Within r²SCAN, harmonic, SrLaIn (Pnma) is found to have a lowest optical phonon at Γ (negative if imaginary) by r2SCAN of 27 cm⁻¹, a highest phonon at Γ without the LO shift by r2SCAN of 148 cm⁻¹, a lowest phonon among the waves that double the cell (negative if imaginary) by r2SCAN of 23 cm⁻¹, a most imaginary phonon (negative, or 0 if there is none) by r2SCAN of 0 cm⁻¹, a top of the phonon spectrum by r2SCAN of 151 cm⁻¹ and a mean phonon frequency by r2SCAN of 87 cm⁻¹. Within r²SCAN, harmonic, ScZrFe4 (F-43m) is found to have a lowest optical phonon at Γ (negative if imaginary) by r2SCAN of 175 cm⁻¹, a highest phonon at Γ without the LO shift by r2SCAN of 323 cm⁻¹, a lowest phonon among the waves that double the cell (negative if imaginary) by r2SCAN of 122 cm⁻¹, a most imaginary phonon (negative, or 0 if there is none) by r2SCAN of 0 cm⁻¹, a top of the phonon spectrum by r2SCAN of 323 cm⁻¹ and a mean phonon frequency by r2SCAN of 206 cm⁻¹. Within r²SCAN, harmonic, BaHf(BO3)2 (R-3c) is found to have a lowest optical phonon at Γ (negative if imaginary) by r2SCAN of 49 cm⁻¹, a highest phonon at Γ without the LO shift by r2SCAN of 1263 cm⁻¹, a lowest phonon among the waves that double the cell (negative if imaginary) by r2SCAN of 27 cm⁻¹, a most imaginary phonon (negative, or 0 if there is none) by r2SCAN of 0 cm⁻¹, a top of the phonon spectrum by r2SCAN of 1407 cm⁻¹ and a mean phonon frequency by r2SCAN of 497 cm⁻¹. Within r²SCAN, harmonic, half-Heusler MnPtSn (F-43m, No. 216) is found to have a lowest optical phonon at Γ (negative if imaginary) by r2SCAN of 158 cm⁻¹, a highest phonon at Γ without the LO shift by r2SCAN of 178 cm⁻¹, a lowest phonon among the waves that double the cell (negative if imaginary) by r2SCAN of 60 cm⁻¹, a most imaginary phonon (negative, or 0 if there is none) by r2SCAN of 0 cm⁻¹, a top of the phonon spectrum by r2SCAN of 197 cm⁻¹ and a mean phonon frequency by r2SCAN of 135 cm⁻¹.